thermal ALD of Cu on Cu(111) from Cu(dmap)2, then Si2H6, doses: 10 Pa for 2 s then 100 Pa for 10 s, with 5 s purges, dmap: 1-dimethylamino-2-propoxide | a mean-field microkinetic model on r2SCAN+rVV10//rev-vdW-DF2 (worse than guessing on published processes) (remark: this model missed its lab check; depends on steps whose barriers are unknown; the precursor already loosens a ligand as it lands; the model has no sink for the precursor's carbon, so any that stays limits growth; unlimited, CVD-like growth from an endless supply of gas, with solid SiC favoured) | net Cu growth per cycle (300 °C) 82000 atoms/nm² | net Cu growth per cycle (400 °C) 120000 atoms/nm²
bond-breaking step that turns adsorbed CH3CO into adsorbed CH3C plus oxygen adatom on Al/Rh-terminated RhAl(110) | rev-vdW-DF2 (remark: not checked against measurements) | reaction energy (each species adsorbed separately) 0.08 eV
SiHN(C(CH3)(NCH3))(CH3)(ad) on the iridium (111) crystal face | r2SCAN+rVV10//rev-vdW-DF2 (remark: the same calculation in rev-vdW-DF2 missed its lab check) | formation energy (against CH4(g), NH3(g), SiH4(g) and H2(g)) 0.93 eV
the reaction NH* + O* → OH* + N* on Si-terminated Mo3Si(110) | harmonic transition-state theory on RPBE//rev-vdW-DF2 | log10 of the forward rate constant in s⁻¹ (200 °C, per site at unit coverages) 6.3 | log10 of the forward rate constant in s⁻¹ (300 °C, per site at unit coverages) 7.5 | log10 of the forward rate constant in s⁻¹ (400 °C, per site at unit coverages) 8.3 | log10 of the backward rate constant in s⁻¹ (300 °C, per site at unit coverages) 10.2
InGaZnO4 in a low-density amorphous state at 5.53 g/cm³, O atom (bonded to 3 In and 1 Zn; 3.53 Å from the defect) at an O vacancy holding two H (charge 0; as two H on metals; the missing O was bonded to 4 In; nearest metals In at 2.1 Å, In at 2.3 Å, In at 2.3 Å, In at 2.5 Å and Zn at 3.5 Å) | HSE06 on r2SCAN geometries (remark: such values missed their lab check; a learned potential made the glass; the structure isn't a minimum in HSE06) | quadrupole coupling C_Q of ¹⁷O 2.73 MHz
bare NiSi(010), in the setting Pnma, whose b is the shortest axis, Cl atom (bonded to Ta, and to Ni of the surface; Cl-Ta 2.44 Å, Cl-surface Ni 2.31 Å) of intact adsorbed TaCl5, coverage 0.89 per nm² | RPBE ΔSCF on r2SCAN+rVV10 geometries (remark: not checked against measurements; the thin slab distorts; the surface is metastable, as it has a lower form; at best metastable, as a reacted form is lower) | core-level Cl 2p3/2 binding-energy shift (relative to Cl bonded to Ta in gaseous TaCl5, 2.27 Å from its heavy neighbour, after adding the adsorbate-free surface's work function) -2.77 eV
bixbyite In2O3 [Ia-3], Zr on In's site, C2-symmetric In site, charge +1, no free-carrier scattering | HSE06 (partly with r2SCAN force constants) + T-matrix and Boltzmann transport (remark: the same calculation in r2SCAN missed its lab check on dopants that give free carriers; the defect's scattering is probably a little low) | lattice thermal conductivity at 300 K (1e17 defects/cm³) 12.8 W/(m K) | lattice thermal conductivity at 300 K (1e18 defects/cm³) 12.8 W/(m K) | lattice thermal conductivity at 300 K (1e19 defects/cm³) 12.7 W/(m K) | lattice thermal conductivity at 300 K (1e20 defects/cm³) 12.5 W/(m K) | lattice thermal conductivity at 300 K (1e21 defects/cm³) 10.8 W/(m K)
hydroxylated monoclinic HfO2(-111) surface with terminal and bridging OH densities of 2.3 and 2.3 nm⁻², respectively, reaction O-H* + Hf(MeCp)2Me(OMe) → O-Hf(MeCp)2(OMe)* + CH4 (first ligand exchange), lateral cell area of 1.31 nm² | rev-vdW-DF2//r2SCAN+rVV10 (remark: r2SCAN+rVV10 missed its lab check on barriers; a higher saddle may lie on the way; other bonds change too) | activation barrier (from the adsorbed state) 0.65 eV | transition-state energy (relative to the separated reactants) -0.45 eV | reverse barrier (from the adsorbed products) 2.14 eV | overall barrier (largest rise from any state to a later one, desorption included) 0.65 eV